Calculated properties

Task: estimate the PET-OMAD-S (machine-learned potential) result for Cd4ZnHgS6 [Cm].
Answer: S-wave velocity of the polycrystalline material 1.899 km/s and Debye characteristic temperature from elastic data 221.3 K

Task: estimate the DFT-PBEsol result for Pb substituting for Sn in Ta2SnO6 [C2/c] (1 in 4).
Answer: calculated widest gap in the density of states around EF 2.285 eV and calculated E_LUMO − E_HOMO 2.285 eV

Task: estimate the hybrid DFT (HSE06) result for Ru4Ni [Immm] (remark: doubtful: it includes the strain energy of another functional's geometry).
Answer: formation energy 0.18 eV per atom

Task: estimate the GAM result for Bi substituting for Sr (8-fold site) in Sr2GeO4 [P21/c] (1 in 8).
Answer: total spin moment ms of the cell 1 Bohr magnetons